Calculated properties

r²SCAN run on ordered BeS0.5Se0.5 (I-42d, No. 122) (remark: without LO-TO splitting) finished: top optical phonon = 635 cm⁻¹